Calculated properties

La3ScO6 (space group P3m1) by DFT (PBEsol) → calculated smallest direct gap 3.441 eV
Li2MnCoAs2 (space group P-4m2), +1.2% biaxial strain in the (001) plane by DFT (PBEsol) (remark: doubtful) → DOS within ~0.2 eV of E$_{F}$ 0.591 states/eV per atom, spin polarization around the Fermi energy -8.11 %, highest spin moment of any atom 2.421 Bohr magnetons
TcN (technetium mononitride) (space group P6$_{3}$/mmc) by SCAN → DOS within ~0.2 eV of E$_{F}$ 0.624 states/eV per atom, avg. Fermi velocity v$_{F}$ 5.569 10⁵ m/s
In4P2AsSb (space group P-4m2) by GFN1-xTB (tight binding) → relative energy vs. Pmm2 ordering -11.85 meV/atom